{"compound": "PrAg7O12", "space_group": "Im-3", "system": "+2.25% uniaxial strain along [110]", "method": "r²SCAN", "mass per unit volume [g/cc]": 7.420, "mean nearest-neighbour (NN) spacing [Å]": 2.083, "shortest bond length from Pr to its first coordination sphere [Å]": 2.687, "d_max from Pr to its first coordination shell [Å]": 2.741, "mean strain normal to the load axis [%]": -0.805}
{"compound": "Hg4Zn3Se2Te5", "space_group": "R3m, #160", "method": "PET-OMat-S (machine-learned potential)", "remark": "without LO-TO splitting", "highest-frequency Γ mode without LO–TO splitting [cm⁻¹]": 201}